DFT results

Q: What does a collision-limit estimate on ωB97M(2)//PBE0-D3(BJ) with Lindemann falloff give for the gas-phase reaction AlHCl2 → AlCl2 + H (remark: not checked against measurements)?
A: The log₁₀ k_ub (s⁻¹), upper bound at T = 300 °C and p(N₂) = 100 Pa is -19.1.

Task: estimate the harmonic transition-state theory on rev-vdW-DF2 result for cyclo[CH(SiH₂)CHCHCHCH]* → cyclo[CH(SiH)CHCHCHCH]* + H* on Ni/Si-terminated NiSi(111) (remark: this method missed its lab check on barriers; the surface itself rearranges; a lower path, on which other bonds change too, may exist).
Answer: log10 k_f(200 °C) in s⁻¹ 8.4, log10 k_f(300 °C) in s⁻¹ 9.2, log10 k_f(400 °C) in s⁻¹ 9.7 and common logarithm of the rate constant of the back reaction in s⁻¹ per site, at 300 °C and unit coverages 6.7

Q: What does RPBE//rev-vdW-DF2 give for CH₃NC(CH₃)NCH₂ adsorbed on the Rh(111) surface (remark: the same calculation in rev-vdW-DF2 missed its lab check on binding energies)?
A: The harmonic ΔG_ads at 200 °C, 10 Pa is 0.10 eV, the harmonic ΔG_ads at 300 °C, 10 Pa is 0.40 eV and the harmonic ΔG_ads at 400 °C, 10 Pa is 0.69 eV.

Q: What does r2SCAN+rVV10 give for the etch step (*O)2SiF(OH) + HF(g) + NH3(g) → (*O)2SiF2 + H2O(g) + NH3(g) (HF replacing OH, with NH3 as the proton's relay) on α-quartz SiO₂(0001) slab at a geminal hydroxyl coverage of 9.7 OH/nm² (1.44 nm² cell) (remark: this method missed its lab check on barriers; a higher saddle may lie on the way; a lower adsorbed state, with the proton already passed, may exist; a proton is already shared or passed in the adsorbed state; the saddle covers only a later part of the step; the saddle may be that of another motion)?
A: The activation barrier relative to the adsorbed reactants is 0.65 eV and the overall energy barrier (largest increase from any state to a subsequent one, including desorption) is 1.46 eV.

Task: estimate the r2SCAN result for V_O containing one H in a-InGaZnO₄ (mean over sites, Fermi level at the conduction band minimum, against ½O2 and ½H2) (remark: a learned potential made the glass; not checked against measurements; some of its traps are shallow in r2SCAN, and may ionise in a larger cell).
Answer: E_f (q = -1) 5.07 eV

Task: estimate the DD-r2SCAN result for an O-site vacancy complexed with Hf-site Sn in monoclinic hafnium dioxide (on the O site with 3 Hf neighbours at a mean 2.08 Å, net spin 0 μB at charge +2 and 1 μB at charge +1, in a metastable form at charge +1) (remark: one charge is never the lowest (negative U); the host also self-traps holes; such barriers missed their lab check, and real ones can be far lower).
Answer: classical barrier for hole capture at charge state +1 (configuration-coordinate diagram) 1.04 eV and Marcus barrier height for hole trapping at the defect with charge +1 0.75 eV

Task: estimate the optB88-vdW//r2SCAN+rVV10 result for the reaction MoCl5 → MoCl5* (between the inhibitors) at a full inhibitor layer of aniline (bound by aniline → C6H6N* + ½ H2; 4.5 per nm²) on clean TiN (100) facet (1.78 nm² cell) (remark: not checked against measurements).
Answer: reaction energy to the adsorbed products, relative to the separated reactants -1.42 eV

Task: estimate the r2SCAN result for B at the Rh(111)/TiN(111) coincidence interface with Ti-terminated TiN (most stable site, one solute atom per 1.00 nm², matched at 16:13 surface cells, rotated by 13.9°, TiN strained by -0.4% and -0.4%) (remark: an idealized interface, with no sites tried inside the TiN).
Answer: nearest Rh neighbour distance from the B solute 2.01 Å, Bader charge of the B solute 0.26 e, Hirshfeld magnetic moment of the boron solute 0.00 μB and site volume of the B solute from Voronoi tessellation 8.5 Å³